rev-vdW-DF2 gives the band of the antisymmetric N-C stretch of CH3 bonded to N (mixed with the rock of CH3 bonded to N; one mode per cell) at the reacting site before the step NMe2* + H* → HNMe2 (earlier: HNMe2 dissociates at a bond to H) on uncovered (0001) face of ruthenium (simulation cell of 1.0 nm²) a mean length of the stretching bonds of 1.468 Å.
B2GP-PLYP-D3(BJ)//ωB97X-D3(BJ) predicts that gaseous Fe(allyl) (name: (allyl)iron) (remark: not checked against measurements; a ground state's spin is unsure; this method's vertical and adiabatic electronic energies are in an impossible order, so at least one is poor) has a vertical electron affinity of 0.64 eV.
HSE predicts that an Al–Al defect pair (Al_Sn–Al_Sn) in rutile SnO2 (charge 0, spin 1, about C1 symmetry, nucleus: Sn with 6 O at 2.02 to 2.23 Å, 3.74 Å from the atom with the most spin) (remark: the isotropic part lacks core polarization) has an isotropic ¹¹⁹Sn hyperfine coupling a of 49.6 MHz and an axial ¹¹⁹Sn hyperfine coupling b (A∥ = a + 2b) of 2.89 MHz.
HSE06 on r2SCAN geometries gives an In atom (bonded to 5 O at 2.05 to 2.41 Å) in amorphous In-Ga-Zn-O (In:Ga:Zn = 3:1:1) (melt-quench model no. 8, without defects) (remark: such values missed their lab check, which had only other elements; a learned potential made the glass) a quadrupole coupling C_Q of ¹¹⁵In of 133 MHz.
RPBE//rev-vdW-DF2 gives AlI3 adsorbed on Al-terminated D023-ZrAl3(110) (remark: the same calculation in rev-vdW-DF2 missed its lab check; some starts fell apart, so it may be short-lived) an adsorption energy (negative if bound) of -1.51 eV and a formation energy (against Al(s), HI(g) and H2(g)) of -4.18 eV.
rev-vdW-DF2//r2SCAN+rVV10 predicts that the reaction Al(CH3)* + 2 F* → Al vacancy + AlF2(CH3)(g) at a top Al atom (originally bonded to 3 F and 3 O) on fluorinated α-Al2O3(0001), with 10.2 F per nm² (in a rebuilt form of the surface, 1.37 nm² cell) (remark: not checked against measurements; a state may be metastable; the surface has many rebuilt forms, and lower ones may exist) has a desorption energy of the etch product of 3.91 eV.
rev-vdW-DF2 gives the band of the bend of SiH bonded to Ge and two Si (2 modes per cell) at the reacting site after the step SiH2* → SiH* + H* (bridging neighbouring atoms of two dimers in one row (Ge and Ge)) on Si(001)-2×1 without spectator adsorbates (simulation cell of 2.4 nm²) (remark: not checked against measurements; the product may have lower forms) an infrared intensity (per cell, field normal to the surface) of 0.0 km/mol.
r2SCAN+rVV10 predicts that wurtzite-structure GaN containing 16.7 at.% magnesium and 16.7 at.% silicon relative to total cations ((0001) film with ε_xx = ε_yy = +2% in the film plane, one Ga32Mg8Si8N48 SQS supercell, all dipoles reversed together via the layered hexagonal structure) has a mean travel of the anions relative to the cations of 1.185 Å and an effective charge of an anion over its travel of -3.05 e.